ωB97M-V//r²SCAN+rVV10 run on α-quartz SiO2(0001) with 9.7 OH per nm², all in geminal Si(OH)2 pairs, etch step (*O)2SiF(OH) + H2O(g) → (*O)SiF(OH)2 + *OH (H2O breaking the Si-O back bond), in-plane supercell area: 1.44 nm2 (remark: r2SCAN+rVV10 missed its lab check on barriers; a higher saddle may lie on the way) finished: activation energy from the adsorbed state = 1.62 eV, TS energy relative to separated reactants = 1.10 eV, reverse activation energy = 1.17 eV
HSE06-D3(BJ)//r²SCAN+rVV10 run on Si(110) surface with its remaining dangling bonds terminated by H, reaction SiHCl3(g) → SiHCl2* + Cl* (dissociative adsorption) at two top atoms that surface each other across a trough (bare Si and bare Si), 1.25 nm² simulation cell (remark: r2SCAN+rVV10 missed its lab check on barriers) finished: activation energy from the adsorbed state = 0.28 eV, transition state energy with respect to the isolated reactants = -0.17 eV, reverse activation energy = 2.26 eV, overall barrier height, largest energy difference between any state and a later, higher one = 0.28 eV
optB88-vdW//r²SCAN+rVV10 run on a-Si3N4 surface bearing 4.3 NH2 groups and 4.3 NH groups per nm², reaction BuCCH → C6H10* (in which the surface's Si-N bond parts; BuCCH = 1-hexyne), 1.16 nm² periodic slab model (remark: r2SCAN+rVV10 missed its lab check on barriers; its edge-sharing tetrahedra may be unusually reactive; one patch of a glass that a learned potential made; the slab has a lower form) finished: activation barrier from the adsorbed state = 2.29 eV, TS energy relative to separated reactants = 1.42 eV
rev-vdW-DF2//r²SCAN+rVV10 run on clean Si(001)-2×1, reaction H2O(g) → OH* + H* (dissociative adsorption) at neighbouring atoms of two dimers in one row (bare Ge and bare Ge), 2.36 nm² cell (remark: r2SCAN+rVV10 missed its lab check on barriers; a state with two lone dangling bonds may have a lower, spin-polarized form; the adsorbed state is at another site) finished: activation energy from the adsorbed state = 1.02 eV